DFT results

Co5Pd (P-3m1) (at 10 GPa) was studied in DFT (r2SCAN), where its lattice parameter a equals 2.515 Å, its lattice parameter c equals 12.19 Å, its calculated density equals 9.974 g cm⁻³, its mean nearest-neighbour distance equals 2.441 Å, its shortest Co–X distance (X in the first shell) equals 2.419 Å and its distance from Co to its farthest first-shell neighbor equals 2.618 Å. PdMn7 (Fm-3m) was studied in DFT-PBEsol, where its lattice parameter a equals 7.057 Å, its calculated density equals 9.279 g cm⁻³, its mean nearest-neighbour distance equals 2.495 Å, its shortest Pd–X distance (X in the first shell) equals 2.495 Å and its distance from Pd to its farthest first-shell neighbor equals 2.495 Å. Within DFT (r2SCAN), MgCdSSe (P3m1, trigonal) (8 GPa) is found to have a lattice parameter a of 4.013 Å, a lattice parameter c of 6.568 Å, a calculated density of 4.492 g cm⁻³, a mean nearest-neighbour distance of 2.429 Å, a shortest Mg–X distance (X in the first shell) of 2.391 Å and a distance from Mg to its farthest first-shell neighbor of 2.475 Å. Within hybrid DFT (HSE06), KSnH (Ama2, orthorhombic) (-2% isotropic strain within the (001) plane) is found to have a lattice parameter a of 4.570 Å, a unit cell dimension b of 12.88 Å, a lattice parameter c of 5.622 Å, a calculated density of 3.188 g cm⁻³, a mean nearest-neighbour distance of 2.076 Å and a shortest Sn–X distance (X in the first shell) of 1.801 Å. Within DFT (r2SCAN), WC-type RuB is found to have a lattice parameter a of 2.857 Å, a lattice parameter c of 2.845 Å, a calculated density of 9.241 g cm⁻³ and a mean nearest-neighbour distance of 2.178 Å. Measurements on it find a = 2.852, c = 2.855 Å (WC type). Within DFT (r2SCAN), Zn4S2SeTe (I-42m, tetragonal) is found to have a lattice parameter a of 5.647 Å, a lattice parameter c of 11.26 Å, a calculated density of 4.924 g cm⁻³ and a mean nearest-neighbour distance of 2.410 Å. GaBNP (P3m1, trigonal) was studied in DFT (r2SCAN), where its lattice parameter a equals 3.189 Å, its lattice parameter c equals 5.360 Å, its calculated density equals 4.415 g cm⁻³, its mean nearest-neighbour distance equals 1.780 Å, its shortest P–X distance (X in the first shell) equals 1.981 Å and its distance from P to its farthest first-shell neighbor equals 1.981 Å. Within r²SCAN+D3(BJ), SbAsTe3 (C2/m) is found to have a lattice parameter a of 14.71 Å, a unit cell dimension b of 4.149 Å, a lattice parameter c of 10.33 Å, a calculated density of 6.146 g cm⁻³, a mean nearest-neighbour distance of 2.806 Å and a β angle of the conventional unit cell of 96.73 deg.